Simulation summary

Task: estimate the r²SCAN result for MnIr2Ga4(0001) (R-3m).
Answer: electron work function 4.4 eV

Q: What does r²SCAN give for TiSe(11-20) (P-6m2)?
A: The electron work function is 3.8 eV.

Task: estimate the r²SCAN result for FeCo3(111) (Pm-3m).
Answer: electron work function 5.2 eV

Task: estimate the r²SCAN result for Ca5Ni3(001) (C2/m) (NM calculation).
Answer: electron work function 2.5 eV

Q: What does r2SCAN+rVV10 give for Sc2GeN(10-10) (P63/mmc)?
A: The electron work function is 3.3 eV.

Q: What does r²SCAN give for MnFeAl(110) (P4/nmm)?
A: The electron work function is 4.6 eV.

Task: estimate the r2SCAN+rVV10 result for In2BiSe(103) (I41/amd).
Answer: electron work function 4.4 eV

Task: estimate the r2SCAN+rVV10 result for Hf2Fe3Si(11-20) (P63/mmc).
Answer: electron work function 4.2 eV

Q: What does r²SCAN give for the (221) surface of ThCo2Ni3 (Cmmm)?
A: The electron work function is 3.9 eV.

Q: What does r²SCAN give for Mn6Co6Ga3Ge(11-20) (R3m)?
A: The electron work function is 4.7 eV.

Q: What does r²SCAN give for WSi(110) (P4/nmm)?
A: The electron work function is 4.5 eV.

Q: What does r2SCAN+rVV10 give for Li3Au2In3(11-20) (R3m)?
A: The electron work function is 3.8 eV.

Task: estimate the r2SCAN+rVV10 result for ScCdIn2(111) (P4/mmm).
Answer: electron work function 4.2 eV

Q: What does PBEsol give for B2 ScAl(110)?
A: The electron work function is 3.8 eV.

Q: What does r²SCAN give for Ca5Si3F(112) (I4/mcm)?
A: The electron work function is 2.4 eV.

Q: What does r2SCAN+rVV10 give for the (110) surface of NdTiBi3 (Pbcm)?
A: The electron work function is 4.3 eV.

Task: estimate the r²SCAN result for IrIn2(111) (Fm-3m).
Answer: electron work function 4.2 eV

Task: estimate the r²SCAN result for ZrPt8(411) (I4/mmm).
Answer: electron work function 5.2 eV

Task: estimate the r²SCAN result for Ta2V3C4(001) (C2/m).
Answer: electron work function 3.6 eV

Task: estimate the r2SCAN+rVV10 result for BiTeSe4(11-1) (P2/m).
Answer: electron work function 5.1 eV

Q: What does r²SCAN give for the (114) surface of Fe3Al2Si4 (Cmcm) (no spin)?
A: The electron work function is 4.7 eV.

Q: What does PBEsol give for SrIr4B4(130) (P42/n)?
A: The electron work function is 4.4 eV.

Q: What does r²SCAN give for Ti6GeN(05-54) (R-3m)?
A: The electron work function is 3.5 eV.

Task: estimate the r²SCAN result for ScPd15Pb4(115) (P4/mmm).
Answer: electron work function 4.5 eV